Simulation summary

When ScSnTe in P4/nmm is calculated with DFT-PBEsol, the bulk modulus is 68 GPa.
When V5Ge in Cmmm is calculated with MACE-MPA-0 (machine-learned potential), the bulk modulus is 167 GPa.